Calculated properties

crystal	method	remark	result
surface reaction RuO(ads) → Ru(ads) + O(ads) on Ru(10$\bar{1}$1)	RPBE//rev-vdW-DF2	-	transition-state energy relative to the adsorbed reactant 0.25 eV
bond-breaking step that turns adsorbed AlClF into adsorbed AlF plus chlorine adatom on Al/Ni-terminated NiAl(110)	rev-vdW-DF2	this method missed its lab check; the saddle has no imaginary mode on a rigid slab	transition-state energy relative to the adsorbed reactant 0.60 eV
SiCl$_2$I* → SiCl$_2$* + I* on the Si-terminated tetragonal WSi$_2$(112) surface	optB88-vdW//rev-vdW-DF2	the same calculation in rev-vdW-DF2 missed its lab check; the saddle has no imaginary mode on a rigid slab; the surface itself rearranges	transition-state energy relative to the adsorbed reactant 0.23 eV
cleavage of surface-bound HCl into adsorbed Cl and H atoms on the Ru/Si-terminated (110) facet of RuSi (isostructural with CsCl)	r²SCAN+rVV10//rev-vdW-DF2	the same calculation in rev-vdW-DF2 missed its lab check	transition-state energy relative to the adsorbed reactant 0.13 eV; transition-state energy relative to the gas-phase reactant -0.20 eV
reaction N2H4* → 2 NH2* on N-terminated ε-TaN(10-11)	RPBE//rev-vdW-DF2	-	transition-state energy relative to the adsorbed reactant 0.28 eV; transition-state energy relative to the gas-phase reactant -0.89 eV
the reaction Al(C2H5)Br* → AlBr* + C2H5* on Al-terminated Al3Ta(110)	optB88-vdW//rev-vdW-DF2	the same calculation in rev-vdW-DF2 missed its lab check; the saddle has no imaginary mode on a rigid slab	transition-state energy relative to the adsorbed reactant 0.83 eV
elementary step C$_2$H$_6$* → C$_2$H$_5$* + H* on the Al-terminated (110) surface of γ-TiAl	optB88-vdW//rev-vdW-DF2	the same calculation in rev-vdW-DF2 missed its lab check	transition-state energy relative to the adsorbed reactant 1.52 eV; transition-state energy relative to the gas-phase reactant 1.28 eV
carbon-depositing step CNH$_2$* → NH$_2$* + C* on aluminum-terminated Al$_3$Ti(110)	rev-vdW-DF2	this method missed its lab check	transition-state energy relative to the adsorbed reactant 0.91 eV
elementary step CF$_2$O* + * → CFO* + F* on Rh(211)	optB88-vdW//rev-vdW-DF2	the same calculation in rev-vdW-DF2 missed its lab check	transition-state energy relative to the adsorbed reactant 0.21 eV; transition-state energy relative to the gas-phase reactant -0.70 eV
the reaction CH2CHCHC* → CHCHCHC* + H* on Si-terminated Mo3Si(110)	r²SCAN+rVV10//rev-vdW-DF2	the same calculation in rev-vdW-DF2 missed its lab check	transition-state energy relative to the adsorbed reactant 0.83 eV
the reaction CH3Cl* → CH3* + Cl* on Al-terminated θ-CuAl2(001)	RPBE//rev-vdW-DF2	-	transition-state energy relative to the adsorbed reactant 0.46 eV; transition-state energy relative to the gas-phase reactant 0.51 eV
Si$_3$H$_8$(a) → SiH$_3$SiH$_2$(a) + SiH$_3$(a), NiSi(111), Ni/Si termination	RPBE//rev-vdW-DF2	the reactant is unbound in this method, so this means little	transition-state energy relative to the adsorbed reactant 0.87 eV